DFT results

## bct C (space group I4/mmm, no. 139), neutral C_i defect, 32-atom simulation cell, with respect to the elemental phases
MEAM (force field) results
formation energy: 5.5 eV